## Cd2Zn2Te3Se (C2), neutral Cd vacancy, Cd-rich
r2SCAN+rVV10 results
formation energy: 2.8 eV

## Gd3SnN (No. 221), (111) slab
r2SCAN results
surface energy γ: 1.2 J/m²